{"compound": "SnPtS4", "space_group": "#164", "system": "uniaxial strain ε = +3% along [1-100]", "method": "PET-OMat-S+D3(BJ) (machine-learned potential)", "E_strained − E_unstrained [meV/atom]": 7.176, "uniaxial stress (tension positive) [GPa]": 3.876}
{"compound": "α-NaFeO2-type SrHfN2", "space_group": "#166", "system": "(0001) in-plane biaxial strain of -2%", "method": "SCAN", "E_strained − E_unstrained [meV/atom]": 15.98, "⟨σ∥⟩ (tension positive) [GPa]": -8.689}
{"compound": "In2O3", "space_group": "C2/m", "system": "+1.5% uniaxial strain along [100]", "method": "r²SCAN", "E_strained − E_unstrained [meV/atom]": 0.911, "uniaxial stress (tension positive) [GPa]": 1.595}
{"compound": "fluorite-type AuIn2", "system": "uniaxially strained by +1.6% along [111], zero transverse strain", "method": "PET-OMAD-S (machine-learned potential)", "E_strained − E_unstrained [meV/atom]": 1.601, "uniaxial stress (tension positive) [GPa]": 1.384}
{"compound": "In7P2As3Sb2", "space_group": "R3m", "system": "-0.75% uniaxial strain along [1-100]", "method": "PET-OMat-S (machine-learned potential)", "E_strained − E_unstrained [meV/atom]": 0.344, "uniaxial stress (tension positive) [GPa]": -0.460}
{"compound": "MgZn2SSe2", "space_group": "I-4m2", "system": "+3% biaxial strain in the (100) plane", "method": "PET-OMAD-S (machine-learned potential)", "E_strained − E_unstrained [meV/atom]": 13.68, "⟨σ∥⟩ (tension positive) [GPa]": 3.190}
{"compound": "TiMoGeC3", "space_group": "#156", "system": "(0001) in-plane biaxial strain of +1.6%", "method": "PET-MAD-S 1.6 (machine-learned potential)", "E_strained − E_unstrained [meV/atom]": 4.205, "⟨σ∥⟩ (tension positive) [GPa]": 2.608}
{"compound": "Pb3CdTe4", "space_group": "#47", "system": "(001) in-plane biaxial strain of -1%", "method": "HISS+SOC", "E_strained − E_unstrained [meV/atom]": 1.815, "⟨σ∥⟩ (tension positive) [GPa]": -0.910}
{"compound": "Rb2KTeH", "space_group": "#123", "system": "uniaxial strain ε = +3% along [100]", "method": "r²SCAN", "E_strained − E_unstrained [meV/atom]": 2.894, "uniaxial stress (tension positive) [GPa]": 0.897}
{"compound": "In2AlN3", "space_group": "#164", "system": "(0001) in-plane biaxial strain of -0.8%", "method": "SCAN", "E_strained − E_unstrained [meV/atom]": 2.893, "⟨σ∥⟩ (tension positive) [GPa]": -4.350}
{"compound": "Mn3ZnC", "space_group": "Pm-3m", "system": "+2.4% biaxial strain in the (110) plane", "method": "MACE-MPA-0 (machine-learned potential)", "E_strained − E_unstrained [meV/atom]": 11.69, "⟨σ∥⟩ (tension positive) [GPa]": 6.552}
{"compound": "rock-salt ZrN", "space_group": "Fm-3m", "system": "+4.5% shear strain between [001] and [110]", "method": "HSE06", "remark": "doubtful", "E_strained − E_unstrained [meV/atom]": 8.441}